compound; space group; theory; remark; formation energy [eV/atom]
Hf3Se4Te2; P-3m1; rev-vdW-DF2; -; -1.25
Cd3HgSSeTe2; Cm; TPSS; doubtful: it includes the strain energy of another functional's geometry; -0.38
Zr3HfCN3; I4mm; HSE06; -; -1.68
TiPdNiSn; F-43m; AM05; -; -0.53